First-principles data

Crystal; Symmetry; Case; Theory; Result
Sc2ON2H2; P-3m1, No. 164; -; vdW-DF-cx; theoretical Eg 2.64 eV
hafnium titanate (HfTiO4); C2, No. 5; (111) surface plane; r²SCAN; surface energy per unit area 0.96 J/m^2